Computed values

## MnZrHf2 (No. 63)
DFT-r2SCAN results
N_5d(EF) of Hf in states/(eV·Hf atom): 0.71
N_4d(EF) of Zr in states/(eV·Zr atom): 0.68
N_3d(EF) of Mn in states/(eV·Mn atom): 0.35

## BiInNi2Ti2 (No. 122)
DFT-r2SCAN results
nearest-neighbour bond length d(Ti–Ni): 2.54 Å
nearest-neighbour bond length d(Ni–In): 2.58 Å
nearest-neighbour bond length d(Ni–Bi): 2.59 Å

## RhLaAsF (No. 129)
DFT-r2SCAN results
(ρλ)_max (worst transport axis): 154 ×10⁻¹⁶ Ω m²

## Na3Ag2SbO6 (C2/m)
DFT-r2SCAN results
volume: 13 Å^3/atom

## NbBiSrBaO6 (No. 16)
r2SCAN shifted to the HSE06 gap results
direct absorption onset at α = 1 μm⁻¹: 3.51 eV
calculated blueshift of the absorption onset from the bandgap: 0.13 eV
direct absorption onset at α = 10 μm⁻¹: 3.78 eV
α at 589 nm (direct transitions only): 0.00 per μm
ideal solar cell efficiency for a 0.5 μm thick absorber with direct absorption only: 1.3 %

## Sr2Pt3AuSb4 (P-4m2)
DFT-r2SCAN results
interband part of Im ε(ω) at a photon energy of 0.5 eV: 48
interband part of Im ε(ω) at a photon energy of 0.75 eV: 37
interband part of Im ε(ω) at a photon energy of 1 eV: 31
interband part of Im ε(ω) at a photon energy of 1.25 eV: 22
interband part of Im ε(ω) at a photon energy of 1.5 eV: 18
interband part of Im ε(ω) at a photon energy of 2 eV: 11

## Ga3OsBa (No. 221)
DFT-r2SCAN results
barium electric field gradient (Vzz): 0.00 ×10²¹ V/m²
osmium electric field gradient (Vzz): 0.00 ×10²¹ V/m²
gallium electric field gradient (Vzz): -22.7 ×10²¹ V/m²
electric field gradient asymmetry η at the gallium nucleus: 0.00
absolute value of eQV_zz/h at the gallium nucleus: 94.0 MHz
highest NQR transition frequency for Ga: 47.0 MHz

## ScLiGe (No. 189)
DFT-r2SCAN results
interband part of Im ε(ω) at a photon energy of 3 eV: 11
interband part of Im ε(ω) at a photon energy of 5 eV: 7.1

## Au6AgLa2 (No. 164)
DFT-r2SCAN results
density of states at the Fermi energy including spin-orbit interaction: 0.45 per eV per atom

## pseudo-scheelite ReCsO4
r2SCAN shifted to the HSE06 gap results
direct absorption onset at α = 1 μm⁻¹: 6.06 eV
calculated blueshift of the absorption onset from the bandgap: 0.03 eV
direct absorption onset at α = 10 μm⁻¹: 6.10 eV
α at 589 nm (direct transitions only): 0.00 per μm
ideal solar cell efficiency for a 0.5 μm thick absorber with direct absorption only: 0.0 %

## ZnPd6Mn5 (No. 71)
DFT-r2SCAN results
nearest-neighbour bond length d(Pd–Zn): 2.67 Å
nearest-neighbour bond length d(Mn–Pd): 2.68 Å

## Pt4NiLa2Si3 (No. 115)
DFT-r2SCAN results
Bader volume averaged over La sites: 19.9 Å3
Bader volume averaged over Ni sites: 12.6 Å3
Bader volume averaged over Pt sites: 22.9 Å3
Bader volume averaged over Si sites: 12.6 Å3